At the HSE06 level, substitutional platinum on the silicon site in 4H-carborundum (4H polytype, charge 0, spin 1, on the hexagonal site of Si, about Cs symmetry, nucleus: Pt with 4 C at 2.03 to 2.09 Å, part of the defect and with the most spin) (remark: transition-metal guests' couplings missed their lab check; the ground state is unsure; the orbital term is left out, and may be large) shows an axial ¹⁹⁵Pt hyperfine coupling b (A∥ = a + 2b) of -145 MHz.